Calculated properties

WVS₂Te₂ [P3m1, No. 156] by DFT (LDA) (remark: doubtful: it includes the strain energy of another functional's geometry) -> formation energy per atom -0.58 eV atom⁻¹
CdPbBi₂ [P4̄m2, No. 115] by DFT (PBE) (remark: doubtful) -> density of states N(E) averaged over approximately E_F ± 0.2 eV 0.338 states/eV per atom